| crystal | space group | case | method | remark | magnetic moment per atom [Bohr magnetons per atom] |
|---|---|---|---|---|---|
| AlB2-type chromium diboride | - | +3% equibiaxial strain in (0001), other strain components zero | LDA | - | 0.1 |
| V2W2S7Te | P3m1 | keeping the Nb2W2S7Te lattice | revTPSS | - | 0.1 |
| Mn3Ni7 | C2/m | - | r²SCAN | not the ground state | 1.6 |
| FeCo3Zn4 | P4/mmm | +3% equibiaxial strain in (001) | r²SCAN | - | 0.9 |
| Fe4O5 | I4/m | - | r²SCAN | - | 2.0 |
| TiTaO4 | P2_1/c | - | M06-SX | - | 0.2 |
| Hf2CrMn3 | R-3m | +1.2% equibiaxial strain in (10-10) | r²SCAN | doubtful | 0.5 |
| MgCoCuZn | Pmmm | keeping the MgRhCuZn lattice | r²SCAN | - | 0.4 |